Q: What does r²SCAN give for TbThAl4 in P6/mmm?
A: The volume per atom is 21.9 A^3/atom.

Task: estimate the r²SCAN result for orthorhombic F6PbZr in Cmme, orthorhombic.
Answer: volume per atom 14.1 A^3/atom

Q: What does r2SCAN+rVV10 give for monoclinic BCl4K in P21, monoclinic?
A: The volume per atom is 25.1 A^3/atom.

Q: What does r2SCAN+U give for rhombohedral FeMn2NbO6 in R3, rhombohedral?
A: The volume per atom is 11.2 A^3/atom.